* Heusler-type Mn3Si: WC (remark: doubtful) D(E) averaged from about 0.2 eV below to about 0.2 eV above EF 1.029 states/eV per atom, average electron speed at the Fermi level 1.808 10⁵ m/s, spin polarisation of the electronic states near the Fermi level 66.12 %, maximum site-projected spin moment 2.098 μ_B [expt.: ordered moment = 0.2 μB (Heusler type, for Mn, Mn II site, approximate)]
* AgLaZnIn2 (I4mm): r2SCAN meta-GGA D(E) averaged from about 0.2 eV below to about 0.2 eV above EF 0.469 states/eV per atom, intraband plasma frequency ωp (isotropic average) 5.003 eV, basal-plane Drude plasma energy ħω_p 5.282 eV, c-axis Drude plasma frequency 4.392 eV, ⟨ρλ⟩ (orientational average) 14.18 10⁻¹⁶ Ω m², resistivity–mean free path product in the basal plane 12.93 10⁻¹⁶ Ω m²
* Ti2PtLiIn2 (P-6m2): DFT (PBEsol) D(E) averaged from about 0.2 eV below to about 0.2 eV above EF 0.847 states/eV per atom, Hill-averaged shear modulus GH 43.38 GPa, polycrystalline Young's modulus (Hill) 115.6 GPa, elastic stiffness c11 199.5 GPa, elastic stiffness c12 108.4 GPa, elastic stiffness c13 62.36 GPa
* CdZnGe2Bi4 (I-4): r2SCAN meta-GGA D(E) averaged from about 0.2 eV below to about 0.2 eV above EF 0.087 states/eV per atom
* BiHgP (P3m1): LDA (VWN) D(E) averaged from about 0.2 eV below to about 0.2 eV above EF 0.318 states/eV per atom
* YCdSi (P-62m), on the lattice of YAgSi: LDA (VWN) D(E) averaged from about 0.2 eV below to about 0.2 eV above EF 0.708 states/eV per atom
* ZrNbS3Te (P3m1): rVV10 D(E) averaged from about 0.2 eV below to about 0.2 eV above EF 0.575 states/eV per atom, Hill-averaged shear modulus GH 24.75 GPa, polycrystalline Young's modulus (Hill) 61.49 GPa, elastic stiffness c11 121.8 GPa, elastic stiffness c12 28.03 GPa, elastic stiffness c13 12.16 GPa
* PtIrGe (F-43m): SCAN D(E) averaged from about 0.2 eV below to about 0.2 eV above EF 0.298 states/eV per atom, average electron speed at the Fermi level 10.54 10⁵ m/s
* ZnNiTe (P4/nmm): HISS D(E) averaged from about 0.2 eV below to about 0.2 eV above EF 0.081 states/eV per atom
* RhPdSrGe2 (I-4m2), lattice parameters set to CaPdRhGe2 values: MS-B86bl D(E) averaged from about 0.2 eV below to about 0.2 eV above EF 0.613 states/eV per atom
* InB3Sb2As2 (Amm2): r2SCAN+D3(BJ)-ATM D(E) averaged from about 0.2 eV below to about 0.2 eV above EF 0.172 states/eV per atom
* MoHfSi (P-62m): DFT (PBEsol) D(E) averaged from about 0.2 eV below to about 0.2 eV above EF 1.031 states/eV per atom, Hill-averaged shear modulus GH 95.29 GPa, polycrystalline Young's modulus (Hill) 246.0 GPa, elastic stiffness c11 321.5 GPa, elastic stiffness c12 131.3 GPa, elastic stiffness c13 149.8 GPa